formula, symmetry, case, theory, remark, result
aluminum nitride, -, "iridium incorporated on the aluminum sublattice, charge -1, spin 3/2, about C3v symmetry, nucleus: N with 3 Al at 1.84 to 1.85 Å and 1 Ir at 2.14 Å, 2.14 Å from the atom with the most spin, mean of 3 alike", HSE06, -, smallest-magnitude principal value of the ¹⁴N hyperfine tensor 4.48 MHz; principal component of A(¹⁴N) with the second-largest magnitude 4.51 MHz; ¹⁴N HFC tensor principal value of greatest magnitude 8.32 MHz; core-polarization correction to the ¹⁴N Fermi-contact hyperfine coupling -2.35 MHz
IrSi, Pnma, Na on Si's site, r2SCAN, not checked against measurements; may not be converged with the cell's size, "Na impurity formation energy, referenced to bulk Na and bulk Si 3.60 eV"